DFT results

| Compound | Case | Functional | Remark | Result |
|---|---|---|---|---|
| acetylacetone (enol) adsorbed on bare monoclinic HfO2(001) | non-dissociative adsorption, θ = 0.95 nm⁻² | HSE06-D3//r²SCAN+rVV10 | the surface is metastable, as it has a lower form; at best metastable, as a reacted form is lower in r2SCAN+rVV10; a bond of the surface opens | adsorption energy E_ads (negative = exothermic) -2.95 eV |
| gas-phase reaction GeCl3(OiPr) → GeCl2(OiPr) + Cl | - | CCSD(T)//PBE0-D3(BJ) | - | BDE_298 381.2 kJ/mol |